reaction Mo(C6H6)2* → Mo(cyclo[CCHCHCHCHCH])(C6H6)* + H* on Mo(110) precovered with 1.7 C6H6 per nm², 1.75 nm² surface supercell / rev-vdW-DF2 / TS C···H distance (bond cleavage) 1.63 Å / imaginary frequency of the transition state (magnitude, rigid slab) 1018 cm⁻¹ / net charge on the adsorbate at the saddle point (Bader partitioning) -1.16 e / zero-point energy contribution to the forward activation barrier -0.17 eV
rhodium aluminide in Pm-3m, chemical (antisite) disorder, long-range order parameter S = 0.75, with 1 fully ordered and 0 fully disordered / PBEsol / theoretical density 7.98 g/cm³ / volumetric strain with respect to the ideal crystal with an equal number of sites (error bar of at least 0.5 percentage points) 3.1 %